DFT results

crystal; space group; case; method; volume [Å³ per atom]
trigonal Ga₆PAs₃Sb₂; P3m1, trigonal; -; GAM; 26
trigonal LaYO₃; P3m1, trigonal; (3,3) superlattice; DFT (PBEsol); 15